crystal  symmetry  theory  remark  result
1T-HfS2  P-3m1, no. 164  rev-vdW-DF2  -  net magnetic moment 0.00 μB/atom
ScIn3S6  R3, no. 146  the study of doping limits (r²SCAN, against HSE06's band edges)  -  n-type doping limit below the conduction-band bottom -0.17 eV; p-type doping limit above the valence-band top 0.79 eV
Tm13In2  P-1, no. 2  DFT (r2SCAN)  -  density 9.24 g/cm³; energy above competing phases 54 meV/atom; states at Fermi level 0.90 per eV per atom
NaIrSe2  R-3m, no. 166  r²SCAN+rVV10  -  volume 20.1 Å³/atom
L12-ordered CoPt3(111) surface  -  PET-MAD, on structures that it relaxed and DFT didn't  on (111), C next to Co, H to Pt  energy of CH4's fragments side by side by a learned potential, which relaxed the structures 0.01 eV
skutterudite IrAs3(310) surface  -  DFT (r2SCAN)  may be polar  surface energy 1.43 J/m2
CdAlAsSe  Pca21, no. 29  HSE06+D3  -  calculated least direct gap 2.26 eV; calculated band gap with spin-orbit coupling 2.16 eV; density 4.97 g/cm³; energy above competing phases 1 meV/atom
Zr3Pd12Zn  P4/mmm, no. 123  DFT (r2SCAN)  -  net magnetic moment 0.00 μB/atom